Within r2SCAN, Ba₄SnGe₃O₁₂ (P1, triclinic) ((001) plane strained biaxially by +1%) is found to have a hole effective mass (harmonic mean over directions) of 3.068 m0, an E_strain of 0.903 meV atom⁻¹ and an average in-plane normal stress (+ tensile, − compressive) of 1.056 GPa.
Within HSE06, BaZn2Si2O7 (Cmcm) is found to have a strong optical absorption onset E_onset at 10 μm⁻¹ of 6.862 eV, an optical reflectivity at a wavelength of 589 nm of 6.017 %, an index of refraction at 589 nm of 1.650, a 589 nm extinction coefficient of 0.000, an index of refraction at 193 nm of 1.896 and a 193 nm extinction coefficient of 0.102.